DFT results

| Crystal | Symmetry | Case | Theory | Remark | Result |
|---|---|---|---|---|---|
| Ti-Pt-Cu compound TiPtCu2 | P4/mmm | - | PET-OMat-S (machine-learned potential) | - | formation energy from the elements -0.29 eV/atom |
| Zn3HgSTe3 | P3m1 | +2.4% equibiaxial strain in (10-10), other strain components zero | MACE-MPA-0 (machine-learned potential) | without LO-TO splitting | maximum zone-center phonon frequency (no LO-TO splitting) 256 cm-1 |
| CdGeIn4O8 | R3m | - | GGA-PBEsol | - | mass density 6.621 g/cm³; average nearest-neighbor distance 2.081 angstrom; lattice parameter along the a axis 6.566 angstrom; lattice constant c 15.56 angstrom; average nearest-neighbor distance at the 7-coordinate Cd site 2.722 angstrom |
| ScMn2Si2 (scandium manganese silicide) | I4/mmm | - | DFT-LDA | doubtful: it includes the strain energy of another functional's geometry | formation energy from the elements -0.58 eV/atom |
| PtTl2Br5Cl | I4mm | - | GGA-PBEsol | without LO-TO splitting | maximum zone-center phonon frequency (no LO-TO splitting) 318 cm-1 |
| Al2AsSb | Pmn21 | at a pressure of 3 GPa | GGA-PBEsol | without LO-TO splitting | maximum zone-center phonon frequency (no LO-TO splitting) 372 cm-1 |
| Mg2FeH6 (magnesium iron hexahydride) | Fm-3m | - | DFT-LDA | - | me* 0.85 m₀ |
| Ti-Nb-Al compound Ti3NbAl4 | Pm | - | OFR2 | - | mean atomic volume 16.0 Å³/atom |
| Au2Fr2SeS | Amm2 | - | GGA-PBEsol | - | ε∞ (isotropic average) 4.782; directionally averaged long-wavelength refractive index 2.187 |
| V2Co3 | I4/mmm | at 4 GPa | r2SCAN+rVV10 | - | mean atomic volume 11.1 Å³/atom |
| BaIrSnO6 (barium iridium tin oxide) | P312 | - | HSEsol | not the ground state | highest spin moment of any atom 1.372 μB |
| HfWS2Se2 | R3m | - | rVV10 | - | bulk elastic modulus 48 GPa |